Computed values

Calculations on a neutral N-site vacancy in LaRuNAs (P4/nmm) (32-atom supercell) with DFT-HSE06 yield a density of states N(E) averaged over approximately EF ± 0.4 eV of 0.314 states/eV per atom.

With DFT-HSE06, we obtain for a neutral Pd-site vacancy in Ca2Pd2Cu4P5 (I4/mmm) (26-atom supercell) a density of states N(E) averaged over approximately EF ± 0.4 eV of 0.225 states/eV per atom.

With DFT-r2SCAN, we obtain for As substituting for Te (site 6 of 7) in Mo3VSeTe7 (P3m1) (1 in 21) (remark: doubtful: the moment doesn't fit the electron count, so bands are partly filled on this k-mesh) a net spin magnetic moment per cell of 3.058 μ_B and a largest single-site spin moment (m_max) of 1.150 μ_B.

With DFT-PBEsol, we obtain for a neutral Hf vacancy (site 1 of 2) in Hf4VC5 (R-3m) (30-atom cell) a density of states N(E) averaged over approximately EF ± 0.4 eV of 0.423 states/eV per atom.

Calculations on ZrPd4Zn5(110) (P4/mmm) (6.5 Å thick layer) with HSE12s yield an electron work function of 4.37 eV.

With r2SCAN+D3(BJ), we obtain for a neutral interstitial H atom in PdF5 (C2/c) (36-atom simulation cell, Pd-rich chemical potentials) an E_form of -3.34 eV.

With r2SCAN+rVV10, we obtain for Sr2In2O5(100) (C2/m) (4.8 Å thick layer) a conduction band minimum below the vacuum level of 2.47 eV.

Calculations on Cs2K3NaI6 (Cm) with DFT-PBEsol yield a calculated electronic band gap of 3.68 eV.

Calculations on Hg incorporated on the Au sublattice in FrAuSe (Cmcm) (dopant: Hg, 12.5%) with DFT-HSE06 (remark: doubtful) yield a calculated largest eigenvalue gap in the neighborhood of the Fermi level of 0.972 eV.

Calculations on Ti5CuNi2 (I4/mmm) with EAM (force field) yield a mean atomic volume of 15.3 Å³/atom.

Calculations on Mg incorporated on the Sc sublattice (14-fold site) in Sc3VRu4 (P4/mmm) (substitution level 1/12) with mBEEF yield a density of states N(E) averaged over approximately EF ± 0.4 eV of 0.556 states/eV per atom.

Calculations on Sn incorporated on the Sb sublattice in Na2ScSbSe4 (P2/m) (substitution level 1/4) with DFT-HSE06 yield a calculated largest eigenvalue gap in the neighborhood of the Fermi level of 1.259 eV and a calculated occupied-unoccupied gap of 0.000 eV.

With DFT (LDA), we obtain for Ta2WTe3S3 (Cm) a density of states N(E) averaged over approximately EF ± 0.4 eV of 0.307 states/eV per atom.

Calculations on Li4SrBi2 (R-3m) with DFT-r2SCAN yield a mean atomic volume of 24.6 Å³/atom.

Calculations on HfPd2Ag (P4/mmm) with r2SCAN+D3(BJ)-ATM+SOC yield a density of states N(E) averaged over approximately EF ± 0.4 eV of 0.330 states/eV per atom.

With DFT-r2SCAN, we obtain for Ba3Ag2Zn4(001) (C2/m) (8.9 Å thick layer) an average nearest-neighbor distance ⟨dNN⟩ of 2.906 Å, a separation of the film's two opposite outermost atomic planes of 6.657 Å and a minimum nearest-neighbour distance of 2.638 Å.

Calculations on NbVB2 (I41md) with DFT-r2SCAN yield a density of states N(E) averaged over approximately EF ± 0.4 eV of 0.312 states/eV per atom and a ΔE_mix vs. I41/amd VB and I41/amd NbB of 51.91 meV/atom.

Calculations on the (001) surface of Ti3Ga2N (P4132) (8.5 Å film) with PET-MAD-S 1.6 (machine-learned potential) yield a surface energy of 2.11 J/m^2.

With DFT-PBEsol, we obtain for BaSnS3(010) (Pnma) (3.9 Å thick layer) a calculated electronic band gap of 2.59 eV.

Calculations on Ga6Al2PNAs6 (Amm2) with DFT-HSE06 (remark: doubtful: it includes the strain energy of another functional's geometry) yield a ΔHf of -0.48 eV atom⁻¹.

With DFT-PBEsol, we obtain for In substituting for Zn (next to 4 S) in Mg2Zn2S3Se (R3m) (1 in 8) (remark: doubtful: the moment doesn't fit the electron count, so bands are partly filled on this k-mesh) a net spin magnetic moment per cell of 0.699 μ_B and a largest single-site spin moment (m_max) of 0.134 μ_B.

Calculations on In4GaP3As2 (Imm2) with DFT-PBEsol yield a lowest optical-branch frequency at the BZ center (negative for an imaginary mode) of 47.67 cm^-1.

With DFT-PBEsol, we obtain for a neutral In-site vacancy (site 4 of 5) in In5GaAs3Sb3 (P3m1) (36-atom supercell) (remark: doubtful) a net spin magnetic moment per cell of 0.362 μ_B and a largest single-site spin moment (m_max) of 0.047 μ_B.

Calculations on MgRuIrSn (F-43m) with DFT-PBEsol yield an elastic constant C44 of 116.5 GPa, a Poisson's ratio (Voigt–Reuss–Hill average) of 0.275, a speed of sound (longitudinal, polycrystalline) of 5.243 km s⁻¹, a polycrystalline transverse sound velocity of 2.922 km s⁻¹ and a Debye temperature from elastic constants of 389.4 K.

Calculations on TmSb(001) (Fm-3m) (12.2 Å thick layer) with PBEsol+U+SOC (remark: doubtful: the run may have ended in a false, metastable or unconverged electronic or spin state) yield a density of states N(E) averaged over approximately EF ± 0.2 eV of 1.354 states/eV per atom, a largest single-site spin moment (m_max) of 1.737 μ_B and a largest magnitude of the atomic orbital moment μL of 3.054 μ_B.

With mBEEF, we obtain for a neutral Te-site vacancy (site 5 of 5) in HfTi4Te10 (P-3m1) (45-atom supercell) a density of states N(E) averaged over approximately EF ± 0.4 eV of 0.506 states/eV per atom.

With HISS, we obtain for a two-dimensional structure of BaBi2O4 (R-3m) (2 ML) a calculated smallest direct gap of 4.181 eV and a hole effective mass (harmonic mean over directions) of 0.635 mₑ.

With DFT-PBEsol, we obtain for Bi incorporated on the Hg sublattice in AgHg2TlS4 (I-42m) (dopant: Bi, 12.5%) a calculated occupied-unoccupied gap of 0.000 eV.

Calculations on KNaC2 (Pnma) with r2SCAN+D3(BJ)-ATM yield a ΔHf of 0.04 eV atom⁻¹.

With r2SCAN+SOC, we obtain for Al substituting for Pt in MoPtNi2 (Pnma) (1 in 8) (remark: doubtful: it includes the strain energy of another functional's geometry) a substitutional energy of 0.12 eV.

With PBEsol+U, we obtain for MgCuAgI4 (I-4) (remark: doubtful: it includes the strain energy of another functional's geometry) a ΔE_mix vs. I-42m MgCu2I4 and I-42m MgAg2I4 of -0.911 meV/atom.

Calculations on CsNpCuS3 (Cmcm) with DFT-PBEsol yield a magnetization M of 0.50 Bohr magnetons per atom.